We ran r2SCAN on r2SCAN+rVV10 geometries on a Cl atom (bonded to Zr; Cl-Zr 2.34 Å; one of 2 alike) of intact adsorbed ZrCl4 on SiO2 (amorphous, Si-CH3 coverage 4.1 nm⁻²) (coverage 0.69 per nm²) (remark: one small patch, and a learned potential made the glass; at best metastable, as a reacted form is lower) and found that its ground-state Bader charge of Cl is -0.59 e, its Bader charge of Cl with the core hole (hole charge included) is 0.10 e, its change in adsorbate Bader electron population from the ground state to the core-hole state (overestimates electron transfer) is 0.09 and its range of initial-state Cl 2p3/2 core-level shifts among like atoms (max − min) is 0.12 eV.
We ran r2SCAN on r2SCAN+rVV10 geometries on a Cl atom (in Cl3Hf; bonded to Hf, and to Mo of the surface; one of 2 alike) of the adsorbed product of the step HfCl4 → HfCl3* + Cl* on clean (110) surface of molybdenum (coverage 0.89 per nm²) (remark: the product may have lower forms) and found that its ground-state Bader charge of Cl is -0.66 e, its Bader charge of Cl with the core hole (hole charge included) is -0.07 e, its change in adsorbate Bader electron population from the ground state to the core-hole state (overestimates electron transfer) is 0.64 and its range of initial-state Cl 2p3/2 core-level shifts among like atoms (max − min) is 0.19 eV.
We ran r2SCAN on r2SCAN+rVV10 geometries on a Cl atom (in Cl4MoO; bonded to Mo; one of 3 alike) of reacted MoOCl4 (split into Cl3MoO (on O) and Cl (on Hf)) on amorphous HfO2 with a surface OH density of 6.7 nm⁻² (coverage 0.84 per nm²) (remark: one small patch, and a learned potential made the glass; other products may be lower) and found that its ground-state Bader charge of Cl is -0.45 e and its range of initial-state Cl 2p3/2 core-level shifts among like atoms (max − min) is 0.29 eV.
When a Cl atom (bonded to Al of the surface) of the adsorbed product of the step SiMe3Cl → SiMe3* + Cl* on clean α-Al2O3(0001) slab (coverage 0.73 per nm²) is calculated with r2SCAN on r2SCAN+rVV10 geometries (remark: the product may have lower forms), the ground-state Bader charge of Cl is -0.84 e, the Bader charge of Cl with the core hole (hole charge included) is 0.02 e and the change in adsorbate Bader electron population from the ground state to the core-hole state (overestimates electron transfer) is 0.13.
When a Cl atom (bonded to 3 Ru of the surface) of the adsorbed product of the step HfCl4 → HfCl3* + Cl* on clean (0001) surface of ruthenium (coverage 0.99 per nm²) is calculated with r2SCAN on r2SCAN+rVV10 geometries (remark: the product may have lower forms), the ground-state Bader charge of Cl is -0.46 e, the Bader charge of Cl with the core hole (hole charge included) is -0.02 e and the change in adsorbate Bader electron population from the ground state to the core-hole state (overestimates electron transfer) is 0.62.